DFT results

interstitial oxygen near the interface of SiO2 with Si0.5Ge0.5(001) pseudomorphically strained to Si (0.9 Å into the Si0.5Ge0.5 from interface 2, bonded to 1 Ge + 1 Si at charge 0, bonded to 2 Si at charge -2) was studied in HISS (remark: one site in one model; one charge is only metastable; its rebonding leaves an atom further out short of a bond; its depth differs with its charge; the same calculation in HSE06 missed its lab check), where its transition level above valence band of Si0.5Ge0.5 (0/-1) equals 2.04 eV, its transition level above valence band of Si0.5Ge0.5 (0/-2) equals 1.55 eV and its transition level above valence band of Si0.5Ge0.5 (-1/-2) equals 1.07 eV.